KPbF3 (P213) by r²SCAN -> theoretical smallest direct gap including spin–orbit coupling (SOC) 4.21 eV
Rb2Mg(TeO3)2 (R-3m) by r²SCAN -> theoretical smallest direct gap including spin–orbit coupling (SOC) 4.35 eV